First-principles data

When the V(Zn)–Li(Zn) center in wurtzite ZnO [#186] (charge -1, spin 1, about C1 symmetry, nucleus: Zn with 4 O at 1.95 to 1.97 Å, 1.97 Å from the atom with the most spin, the lower in isotropic coupling's size of 2 such) is calculated with DD-PBE0 on HSE06 geometries (remark: the isotropic part lacks core polarization), the isotropic ⁶⁷Zn hyperfine coupling a is -10.2 MHz and the axial ⁶⁷Zn hyperfine coupling b (A∥ = a + 2b) is 1.10 MHz.
When Zn(Sn) in rutile SnO₂ [#136] (charge +2, spin 2, about C2v symmetry, nucleus: Zn with 4 O at 1.93 to 2.08 Å, part of the defect, 2.33 Å from the atom with the most spin) is calculated with r2SCAN on HSE06 geometries (remark: a lower, rearranged state exists; the isotropic part lacks core polarization), the isotropic ⁶⁷Zn hyperfine coupling a is -12.5 MHz and the axial ⁶⁷Zn hyperfine coupling b (A∥ = a + 2b) is 1.74 MHz.
We ran HSE06 on the Zn(Ga)–Ga(As) center in zinc-blende GaAs (charge 0, spin 1/2, about Cs symmetry, nucleus: Zn with 3 As at 2.39 to 2.40 Å, part of the defect, 3.13 Å from the atom with the most spin) (remark: probably depends on the cell's size; the isotropic part lacks core polarization) and found that its isotropic ⁶⁷Zn hyperfine coupling a is -2.68 MHz and its axial ⁶⁷Zn hyperfine coupling b (A∥ = a + 2b) is -0.29 MHz.
We ran HSE06 on Zn on Y's site in cubic Y2O3 [Ia-3] (charge +2, spin 3/2, on the Y site with 6 O at a mean 2.28 Å, about C3 symmetry, nucleus: Zn with 3 O at 1.94 Å, part of the defect, 2.91 Å from the atom with the most spin) (remark: a lower, rearranged state exists; the ground state is unsure; the isotropic part lacks core polarization) and found that its isotropic ⁶⁷Zn hyperfine coupling a is -5.81 MHz and its axial ⁶⁷Zn hyperfine coupling b (A∥ = a + 2b) is 0.11 MHz.
When the Zn(Al)–Be(Al) center in wurtzite AlN (charge -1, spin 1/2, about Cs symmetry, nucleus: Zn with 4 N at 1.96 to 2.24 Å, part of the defect, 2.24 Å from the atom with the most spin) is calculated with PBEsol on HSE06 geometries (remark: the isotropic part lacks core polarization), the isotropic ⁶⁷Zn hyperfine coupling a is -22.1 MHz and the axial ⁶⁷Zn hyperfine coupling b (A∥ = a + 2b) is 8.63 MHz.
We ran HSE06 on the Zn(Ga)–Be(Ga) center in wurtzite GaN (charge -1, spin 1/2, about C1 symmetry, nucleus: Zn with 4 N at 1.97 to 2.30 Å, part of the defect, 2.3 Å from the atom with the most spin) (remark: the isotropic part lacks core polarization) and found that its isotropic ⁶⁷Zn hyperfine coupling a is -44.6 MHz and its axial ⁶⁷Zn hyperfine coupling b (A∥ = a + 2b) is 6.86 MHz.
When the Zn(Ga)–Ca(Ga) center in β-Ga₂O₃ (charge -1, spin 1/2, on the Ga site with 4 O at a mean 1.84 Å and the Ga site with 6 O at a mean 2.00 Å, about C1 symmetry, nucleus: Zn with 4 O at 1.88 to 1.97 Å, part of the defect, 1.97 Å from the atom with the most spin) is calculated with DD-PBE0 on HSE06 geometries (remark: the isotropic part lacks core polarization), the isotropic ⁶⁷Zn hyperfine coupling a is -13.6 MHz and the axial ⁶⁷Zn hyperfine coupling b (A∥ = a + 2b) is -1.63 MHz.
When the Zn(Al)–C(Al) center in alpha-Al₂O₃ (charge +2, spin 1, about C1 symmetry, nucleus: Zn with 5 O at 1.92 to 2.12 Å, part of the defect, 1.96 Å from the atom with the most spin) is calculated with r2SCAN on HSE06 geometries (remark: the isotropic part lacks core polarization), the isotropic ⁶⁷Zn hyperfine coupling a is -11.9 MHz and the axial ⁶⁷Zn hyperfine coupling b (A∥ = a + 2b) is 3.29 MHz.
When the Zn(Si)–Se(Si) center in diamond cubic Si [#227] (charge +1, spin 1/2, about Cs symmetry, nucleus: Zn with 3 Si at 2.33 to 2.40 Å and 1 Se at 2.62 Å, part of the defect, 2.4 Å from the atom with the most spin) is calculated with r2SCAN on HSE06 geometries (remark: probably depends on the cell's size; the isotropic part lacks core polarization), the isotropic ⁶⁷Zn hyperfine coupling a is -13.1 MHz and the axial ⁶⁷Zn hyperfine coupling b (A∥ = a + 2b) is 8.14 MHz.